Simulation summary

compound	system	theory	remark	shift of the vacuum level by the adsorbate (relative to the adsorbate-free surface) [eV]
amorphous SiO2 after drying, with 1.4 free OH/nm² and exposed, strained Si centers	intact adsorbed MeCHO, coverage 0.69 per nm²	r2SCAN on r2SCAN+rVV10 geometries	one small patch, and a learned potential made the glass; the surface is metastable, as it has a lower form; at best metastable, as a reacted form is lower	-1.05
bare Si(100), with buckled dimers (p(2×2))	reacted EtSH (split into C2H5S (on Si) and H (on Si)), coverage 0.85 per nm²	r2SCAN on r2SCAN+rVV10 geometries	other products may be lower	-0.34
amorphous Al2O3 with 7.2 OH per nm²	intact adsorbed HNEt2, coverage 0.90 per nm²	r2SCAN on r2SCAN+rVV10 geometries	one small patch, and a learned potential made the glass; the surface is metastable, as it has a lower form	-0.74